{"formula": "non-crystalline InGaZnO₄ formed by cooling at 270 kelvin per picosecond", "case": "O atom (bonded to 2 In and 2 Zn; 3.56 Å from the defect) at interstitial H (charge -1; as a hydroxyl; nearest metals Ga at 2.5 Å, In at 2.7 Å, Zn at 3.0 Å, In at 3.4 Å and In at 3.5 Å)", "xc": "LAK on r²SCAN geometries", "remark": "such values missed their lab check; a learned potential made the glass; it may ionize in a larger cell; metals trap two of the electrons, and in HSE06 such forms are almost never as stable as charge +1", "C_Q (e²qQ/h) of ¹⁷O [MHz]": 1.97}